First-principles data

r2SCAN predicts that the W-Rh-Al compound WRh2Al3 (space group #123) has an electronic DOS in a window of about ±0.2 eV centered on the Fermi energy of 0.549 states/eV per atom.